r²SCAN with HSE06 band edges gives a missing F atom (V_F) in Ba3AlF9 [Pnma, orthorhombic] (crystallographic site 4c, frac. coords. [0.36, 0.25, 0.65]) an ε(+1/0) − E_v of 6.67 eV, an E_c − ε(+1/0) of 2.28 eV, an ε(0/-1) − E_v of 7.99 eV and an E_c − ε(0/-1) of 0.96 eV. hybrid DFT (HSE06) gives La vacancy in SrLa2S2F4 [I4/mmm] an ε(+3/+1) − E_v of 0.66 eV, an E_c − ε(+3/+1) of 2.08 eV, an ε(+1/-1) − E_v of 1.28 eV, an E_c − ε(+1/-1) of 1.47 eV, an ε(-1/-3) − E_v of 1.57 eV and an E_c − ε(-1/-3) of 1.18 eV. r²SCAN+rVV10 with HSE06 band edges predicts that a Li substitutional on Cd (Li_Cd) in Mg2Cd2TeSe3 [C2, monoclinic] (remark: further charges may be stable) has an ε(0/-1) − E_v of 0.77 eV and an E_c − ε(0/-1) of 1.61 eV. r²SCAN with HSE06 band edges gives a missing Ca atom (V_Ca) in CaY2S4 [Pnma, orthorhombic] (remark: further charges may be stable) an ε(+2/-1) − E_v of 0.53 eV, an E_c − ε(+2/-1) of 1.94 eV, an ε(-1/-2) − E_v of 0.79 eV and an E_c − ε(-1/-2) of 1.68 eV. hybrid DFT (HSE06) predicts that a missing Se atom (V_Se) in BaAgScSe3 [P2_1/m, monoclinic] (2e (0.73, 0.25, 0.95)) (remark: further charges may be stable) has an ε(+2/0) − E_v of 0.40 eV and an E_c − ε(+2/0) of 1.02 eV. hybrid DFT (HSE06) gives interstitial H in BaGe2 [Pnma] an ε(+1/-1) − E_v of 0.60 eV and an E_c − ε(+1/-1) of 0.39 eV. DFT (r2SCAN) predicts that a Zn–vacancy defect pair (Zn_Al–V_N) in aluminium nitride (remark: at or just beyond a band edge in HSE06) has an ε(-2/-3) − E_v of 5.16 eV. hybrid DFT (HSE06) gives F on O's site in AuSeO3 [P-1] (site 2i at 0.39 0.06 0.82) an ε(+1/0) − E_v of 1.05 eV, an E_c − ε(+1/0) of 1.24 eV, an ε(0/-1) − E_v of 1.71 eV and an E_c − ε(0/-1) of 0.57 eV.